DFT results

With rev-vdW-DF2//r2SCAN+rVV10, we obtain for H-adsorbed Pt(111) (θ = 30.0 H/nm², initially adsorbate-free surface) (periodic surface cell, 0.80 nm² in area) (remark: a rebuilt layer, which a real surface needn't reach; r2SCAN+rVV10 missed its lab check on level shifts; r2SCAN+rVV10's magnetism here may be an artefact) a work function of 5.11 eV and a change in surface work function compared with the surface before modification of -0.82 eV. Calculations on the reaction O-H* + MoF6 → O-MoF5* + HF on TiN(111) surface with a full O monolayer at bulk-continuation N sites, one in three O present as O-H (0.93 nm² of surface per supercell) with optB88-vdW//r2SCAN+rVV10 (remark: r2SCAN+rVV10 missed its lab check on barriers; includes a rearrangement of the surface) yield an energy barrier with respect to the adsorbed state of 1.20 eV. Calculations on the gas-phase reaction dmbd → CH3C(CH2)C(CH2)CH2 + H (dmbd: 2,3-dimethylbutadiene) with a collision-limit estimate on ωB97M-V//PBE0-D3(BJ) with Lindemann falloff (remark: not checked against measurements) yield an upper bound on the rate constant as log10(k/s⁻¹), 300 °C, 100 Pa N2 of -16.9. Calculations on Be on Si's site in zinc-blende GeSi in F-43m (with the pure elements as reservoirs) with HSE (remark: not checked against measurements) yield a defect formation energy with EF halfway between the VBM and CBM of 1.04 eV, a most stable charge state with the Fermi level at midgap of -2 e, a formation energy in the -1 charge state with the Fermi level at the valence band maximum of 1.70 eV and a formation energy in the -2 charge state with the Fermi level at the valence band maximum of 2.14 eV. With r²SCAN, we obtain for an O atom (bonded to 2 Ga and 1 Zn; 2.53 Å from the defect) at an O vacancy holding two H (charge +2; as one H on metal and a hydroxyl; the missing O was bonded to 3 Ga; nearest metals Ga at 1.6 Å, Ga at 2.0 Å, Ga at 2.3 Å, Zn at 3.1 Å and Ga at 3.2 Å) in amorphous Ga-Zn oxide (Ga:Zn = 2:1) (remark: such values missed their lab check; a learned potential made the glass) a nuclear quadrupole coupling constant C_Q of ¹⁷O of 5.70 MHz and an EFG tensor asymmetry of 0.78. Calculations on Cr(CO)6 on an a-SiO2 surface with an OH density of 4.1 nm⁻² (intact molecule, surface coverage 0.69 nm^-2) with ωB97M-V//r2SCAN+rVV10 (remark: the same calculation in r2SCAN+rVV10 missed its lab check; one small patch, and a learned potential made the glass; the surface is metastable, as it has a lower form) yield an electronic adsorption energy ΔE_ads, exothermic negative of -0.75 eV. With ωB97X-D3(BJ), we obtain for gaseous TaCl3(OH) (name: trichloro(hydroxo)tantalum) a ZPE of 0.450 eV, a lowest harmonic vibrational frequency of 79 cm^-1 and a highest harmonic frequency of 3938 cm^-1. With harmonic transition-state theory on optB88-vdW//rev-vdW-DF2, we obtain for dissociation of adsorbed SiHI2 into SiI2* and H* on Si-terminated C54 TiSi2(111) (remark: the same calculation in rev-vdW-DF2 missed its lab check on barriers) a log₁₀ of the forward rate constant kf (s⁻¹) at 200 °C of 9.7, a log₁₀ of the forward rate constant kf (s⁻¹) at 300 °C of 10.2, a log₁₀ of the forward rate constant kf (s⁻¹) at 400 °C of 10.6 and a lg(k_rev/s⁻¹) at 300 °C, site-normalised, unit coverages of 9.7. With DD-PBE0 on HSE06 geometries, we obtain for carbon replacing oxygen (CO) in corundum (Al2O3) (charge +1, spin 1/2, about C1 symmetry, nucleus: Al with 5 O at 1.87 to 2.02 Å and 1 C at 1.94 Å, 1.94 Å from the atom with the most spin) (remark: this charge is never the stable one; the isotropic part lacks core polarization) an isotropic hyperfine parameter a for ²⁷Al of -37.1 MHz and a ²⁷Al dipolar hyperfine coupling b (A∥ = a_iso + 2b) of 0.50 MHz. With scalar-relativistic CCSD(T), we obtain for the Sb + Cs system (two neutral atoms in free space) (collision treated classically, repulsive wall only, lowest state found, as a function of relative translational energy) (remark: not checked against measurements) a σMT(E = 100 eV) of 6.31 Å², a σMT(E = 300 eV) of 3.91 Å², a σMT(E = 1000 eV) of 2.17 Å² and a σMT(E = 3000 eV) of 1.15 Å². With HSE06-D3(BJ)//r2SCAN+rVV10, we obtain for the reaction N-H* + MoF6 → N-MoF5* + HF on AlN(0001) with 3/4 ML NH2 and 1/4 ML NH3 on the top-layer Al atoms (1.00 nm² of surface per supercell) (remark: not checked against measurements; other bonds change too; the polar slab has an unscreened field) a ΔEr for forming the adsorbed products from the non-interacting reactants of -1.89 eV, a reaction energy from the separated reactants to the separated products of -1.32 eV and a product desorption energy of 0.57 eV. With HSE06 on r2SCAN+rVV10 geometries, we obtain for perovskite-phase SrTiO3 ((001) film clamped to the lattice of SrNbO3, space group Ima2) (remark: not checked against measurements) a calculated band gap of 3.95 eV. With ωB97M-V/SMD//B3LYP-D4 with 12 explicit outer waters plus a DLPNO-CCSD(T) correction found without them, we obtain for the aqueous equilibrium [Zr(OH)4(H2O)2] + HSO3⁻ + H⁺ ⇌ [Zr(SO3)(OH)2(H2O)4] (ligand, in any protonation state: sulfite) (remark: not checked against measurements, and ωB97M-V/SMD's mean absolute error on binding constants is 1.8 log units) a log_10 K (25 °C) of 12.7. With r²SCAN, we obtain for LaAuBi2 in P4/nmm (r2SCAN lattice parameters and atomic positions) (remark: without dispersion, so weakly bound layers or chains may lie too far apart) a (ρ₀λ)_a, constant mean free path of 18.0 ×10⁻¹⁶ Ω m², a c-axis ρ₀λ figure of merit in the constant-mean-free-path approximation of 38.8 ×10⁻¹⁶ Ω m² and a ρ0λ from the directionally averaged conductivity in the constant-mean-free-path approximation of 21.9 ×10⁻¹⁶ Ω m². With RPBE//r2SCAN+rVV10, we obtain for the reaction SiH3CH3(g) → SiH2CH3* + H* (dissociative adsorption) at two neighbouring top atoms (bare Si and bare Si) on otherwise hydrogen-terminated Si(111) surface (slab model with a 1.15 nm² lateral cell) (remark: r2SCAN+rVV10 missed its lab check on barriers) an activation energy with respect to the adsorbed reactant of 0.12 eV, an apparent barrier referenced to separated reactants of 0.19 eV, an activation energy of the reverse reaction of 2.16 eV and a max(Ej − Ei) over all states i and later states j of the reaction path of 0.19 eV. Calculations on the reaction Nb(N(CH3)2)2* + H* → Nb(N(CH3)2)* + HN(CH3)2* on Si-terminated NbSi2(10-12) with optB88-vdW//rev-vdW-DF2 (remark: this method puts whole depositions too far uphill) yield an energy of reaction with all species adsorbed separately of 0.44 eV. Calculations on the reaction SiHN(C(CH3)(NCH3))(CH3)* → Me-amd* + SiH* on Si-terminated NiSi2(111) (Me-amd: N,N'-dimethylacetamidinate) with harmonic transition-state theory on rev-vdW-DF2 (remark: this method missed its lab check on barriers; the barrier may be too low, as DFT didn't follow the whole path) yield a log₁₀ of the forward rate constant kf (s⁻¹) at 200 °C of 6.8, a log₁₀ of the forward rate constant kf (s⁻¹) at 300 °C of 8.0, a log₁₀ of the forward rate constant kf (s⁻¹) at 400 °C of 8.9 and a lg(k_rev/s⁻¹) at 300 °C, site-normalised, unit coverages of 7.7. Calculations on arsenic in an interstitial position (As(i)) in diamond (C) (q = +2, S = 1/2, n_def = 1 × 10²⁰ cm⁻³, T = 300 K, RTA solution, no scattering by free electrons or holes) with r2SCAN + T-matrix and Boltzmann transport (remark: this method missed its lab check on dopants that give free carriers; leaves out scattering by the defect's spin or reorientation) yield a phonon frequency at 50% cumulative lattice thermal conductivity of 4.6 THz and a phonon mean free path Λ corresponding to a normalized cumulative thermal conductivity of 50% of 900 nm. Calculations on the gas-phase fragmentation [Sn(O)H]⁺ (rearranged structure) → O⁺ + SnH with ωB97M-V//ωB97X-D3(BJ) (remark: not checked against measurements) yield an energy change on dissociation at 0 K of 12.66 eV. With rev-vdW-DF2, we obtain for substitutional O at the Se site in a freestanding 2H-WSe2 monolayer under a tensile biaxial strain of 4% (remark: a lower bound, as the guest's own compounds aren't counted; not checked against measurements) a ΔEf, neutral charge state, W-rich, O supplied by O2 gas of -1.93 eV and a ΔEf, neutral charge state, Se-rich, O supplied by O2 gas of -1.25 eV. With HSE, we obtain for one Cu atom replacing In in the vicinity of the bixbyite-type In2O3(001)/amorphous Al2O3 interface (3.7 Å deep in bixbyite-phase In2O3, relative to interface 1) (remark: one site in one model; this method missed its lab check) a (0/-1) charge-transition level measured from the valence-band top of bixbyite In2O3 of 1.40 eV. Calculations on Pmmn Cu3Al(100) with one adsorbed N atom per cell (92 Å² surface cell, with the a axis shorter than b) with r²SCAN yield an average interfacial Al-N bond length (added atoms to substrate) of 1.81 Å and an average interfacial Cu-N bond length (added atoms to substrate) of 1.85 Å. Calculations on an aluminum vacancy (VAl) in Al5W in P6322 with PBEsol + transition-state theory with r2SCAN vibrations (remark: the same calculation in r2SCAN missed its lab check on diffusion in compounds) yield a log₁₀ of the defect's own diffusivity parallel to c (cm²/s, not multiplied by defect concentration) at 300 °C of -8.6. Calculations on a substitutional nitrogen impurity (N_O) in an amorphous oxide of In and Ga in the atomic ratio 1:5 (replacing O that was bonded to Ga at 1.89, 1.93, 2.06 and 2.28 Å, Fermi energy at the conduction band edge, with respect to ½N2 and ½O2) with HISS (remark: a learned potential made the glass; not checked against measurements, and a related check on crystals missed; one site in one model; includes a lasting rearrangement of the glass) yield an E^f (q = +1) of 7.30 eV. With r2SCAN+rVV10, we obtain for a Pca2_1 HfO2 (111) slab in vacuum (5 cation layers) (polar direction [001], 1×2 periodicity, OH⁻/H⁺ adsorbed on the positive/negative surface, 3 of each ion per 90 Å² cell) (remark: not checked against measurements; sensitive to the arrangement of H; the k-mesh can miss a band edge) an ionization energy (IE) of the surface toward which the polarization points of 6.37 eV, an IP (P⁻ surface) of 5.52 eV, an EA of the positively polarized surface of 2.16 eV, a χ (P⁻ surface) of 1.31 eV and a calculated band gap (counting any surface states) of 4.21 eV. With r2SCAN with spin–orbit coupling + Boltzmann transport with a constant mean free path, we obtain for RbAu3Ga2 in Pnma (r2SCAN-relaxed structure, b < c < a) (remark: not checked against measurements) a [ρ(B) − ρ(0)]/ρ(0) (orbital, B ⊥ J, mean of three axes, Bλ = 100 T nm) of 2.8 %, a [ρ(B) − ρ(0)]/ρ(0) (orbital, B ⊥ J, mean of three axes, Bλ = 1000 T nm) of 72 %, an ordinary (orbital) longitudinal magnetoresistance averaged over three axes at a field–mean-free-path product of 100 T nm of 1.4 % and an ordinary (orbital) longitudinal magnetoresistance averaged over three axes at a field–mean-free-path product of 1000 T nm of 19 %. With LAK with a full core hole on r2SCAN geometries, we obtain for an O atom (neighbours Ga at 1.83 Å (which has 4 O), In at 2.10 Å (5 O), In at 2.14 Å (5 O)) in amorphous In-Ga-Zn-O (In:Ga:Zn = 4:1:1) (quenched, defect-free, sample ID 2, 1 eV broadening applied, energy calibrant: measured ZnO peak) (remark: such values missed their lab check; a learned potential made the glass) an O K-edge onset energy (σ = 0.25 Mb) of 531.90 eV, a spectral centroid Ec of the oxygen K-edge absorption in the range 528 to 548 eV of 538.40 eV, a location of the 1st of 3 maxima in the O K-edge absorption cross-section of 533.5 eV, an energy of the 2nd of 3 peaks in the O K-edge XANES of 535.3 eV and an O K-edge XAS peak energy E_peak (3rd of 3) of 537.9 eV. With r2SCAN+rVV10, we obtain for m-ZrO2 (space group P21/c) with substitutional Ga at 3.12% and Sc at 3.12% of cation sites plus charge-compensating vacancies at 1.56% of O sites (zero pressure, one Zr30GaScO63 SQS) (remark: not checked against measurements) an average high-frequency dielectric constant ε∞ of 4.84. With ωB97M-V/C-PCM//B3LYP-D4, we obtain for water-induced Si–Sn bond scission in aqueous SiF3-SnH3 (a molecular model of SiGeSn) (pure water, 3 explicit water molecules added, via the associative pathway) (remark: this method missed its lab check) a Gibbs energy of activation at 25 °C taken as the largest increase from the reactants or any preceding minimum of 66.6 kJ/mol and a log₁₀(k_TST/s⁻¹) per bond (pure H₂O, 25 °C) of 1.1. With DD-RSH-CAM, we obtain for P on Zn's site in zinc-blende ZnSe in F-43m (remark: a charge may not be stable) a (3+/2+) thermodynamic transition level above the valence band edge of 0.58 eV, a (3+/2+) thermodynamic transition level below the conduction band edge of 2.50 eV, a (2+/1+) thermodynamic transition level above the valence band edge of 0.75 eV, a (2+/1+) thermodynamic transition level below the conduction band edge of 2.33 eV, a (1-/2-) thermodynamic transition level above the valence band edge of 3.05 eV and a (1-/2-) thermodynamic transition level below the conduction band edge of 0.03 eV. With HSE, we obtain for an O vacancy (charge +1; the missing O was bonded to 1 In, 1 Ga and 1 Zn; nearest metals Ga at 1.9 Å, Zn at 2.1 Å, Zn at 2.6 Å, In at 3.0 Å and Ga at 3.7 Å) in amorphous In-Ga-Zn-O (In:Ga:Zn = 2:1:2) (remark: not checked against measurements; a learned potential made the glass) an E(q) − [E(q+1) + E(q−1)]/2 (positive means charge state q is never stable) of 0.60 eV. With GGA-PBEsol, we obtain for tetragonal WSi2 in I4/mmm a lattice parameter a of 3.2026 Å and a unit cell dimension c of 7.8158 Å. In experiments on it, a = 3.2, c = 7.81 Å (C11b).